{"compound": "ScTiPbN", "space_group": "No. 187", "method": "DFT (r2SCAN)", "mass density [g/cm³]": 8.047, "average distance from each atom to its closest neighbor [angstrom]": 2.386, "lattice parameter a [angstrom]": 3.252, "unit-cell edge length c [angstrom]": 28.30}